Calculated properties

Q: What does revTPSS give for NbWMoSi6 (Fmm2)?
A: The DOS near EF (about ±0.2 eV) is 0.281 states/eV per atom.